| formula | symmetry | system | method | result |
|---|---|---|---|---|
| PtFeCo6 | Fm-3m | - | EAM (force field) | cell volume per atom 11 Å3/atom |
| HfZr2SnO8 | P-1, no. 2 | - | PBE | electron effective mass 0.53 m_0 |
| Mo4S7Se | P3m1, no. 156 | iron on the molybdenum site (Fe_Mo) (site 3 of 4), 1 out of 16 | PBE+D3(BJ) | theoretical occupied-unoccupied gap 0.000 eV |
| Mg2HgZnSe4 | Cm, no. 8 | - | PBEsol | bulk modulus 52 GPa |